Simulation summary

The (011) surface plane of orthorhombic Ca2BiO4 (space group Pbam) was studied in r2SCAN meta-GGA, where its surface energy σ equals 0.7 J/m2. Within r2SCAN meta-GGA, the (100) surface plane of tetragonal BaNb5O8 (space group P4/m) is found to have a surface energy σ of 1.1 J/m2. The (112) surface plane of tetragonal Rh6BeAl5 (space group P4/mmm) was studied in r2SCAN meta-GGA, where its surface energy σ equals 2.4 J/m2. Within r2SCAN meta-GGA, the (011) surface plane of monoclinic Ca2SiO4 (space group Pc) is found to have a surface energy σ of 0.6 J/m2.